Computed values

(0001)-oriented wurtzite Al0.67Sc0.33N between short-circuited titanium-terminated TiN(111) electrodes, 8 cation planes thick, ordered alloy with zigzag chains of the rarer cation, rock-salt TiN strained to fit the film, abrupt single-domain model, polarized from bottom to top, with one N vacancy in the outermost layer at the top interface, one per 55 Å², neutral cell, planes counted from the interface that the polarization points away from / r2SCAN+rVV10 (remark: not checked against measurements; the electrode is strained by up to 5.6%) / defect-induced band shift relative to the Fermi level in cation plane 7: -0.45 eV / defect-induced band shift relative to the Fermi level in cation plane 8: -0.43 eV
(001)-oriented polar orthorhombic Hf0.5Zr0.5O2 (space group Pca2_1) between short-circuited (110)-oriented tungsten electrodes, 8-cation-plane ordered-alloy film, bcc W electrodes strained to the film's in-plane lattice, abrupt monodomain model, P referenced to cubic fluorite, P pointing up (bottom to top), one H interstitial between cation planes 6 and 7 counted from the bottom, 1 per 79 Å², charge-neutral supercell, layers numbered from the interface P points away from / r2SCAN+rVV10 (remark: not checked against measurements) / defect-induced band shift relative to the Fermi level in cation plane 7: -0.26 eV / defect-induced band shift relative to the Fermi level in cation plane 8: -0.01 eV